Computed values

Formula  Space group  System  Theory  Remark  Result  expt.
tetragonal Rb₂Cu₂TiS₄  No. 132  -  LAK  -  formation energy -1.27 eV/atom  -
TiRh3  Pm-3m  -  LAK  -  a 3.879 angstrom  a = 3.823 Å (73 to 80 at% Rh, annealed 1500 C)
orthorhombic EuZnGeS₄  No. 70  -  BLYP  -  formation energy -0.98 eV/atom  -
diamond-cubic Ge  Fd-3m  on the r2SCAN+D4 structure  r2SCAN  -  electronic dielectric constant 17.0  electronic permittivity = 16 (square of refractive index)
Ni3P  I-4  -  r2SCAN  -  formation energy -0.43 eV/atom  formation enthalpy = -202.5 kJ/mol (Fe3P type, from red phosphorus)
hexagonal BaMnO₃  No. 186  -  PBE+U  the highest of several in any direction  ωLO(q → 0) 641 cm-1  -
langbeinite-type Tl₂Cd₂(SO₄)₃  -  -  AM05  -  a 10.487 angstrom  a = 10.385 Å (langbeinite)
tetragonal LiYF₄  No. 88  at the r2SCAN geometry  r2SCANh  -  calculated smallest valence-to-conduction band separation at the same k-point 10.01 eV  band gap = 10.48 eV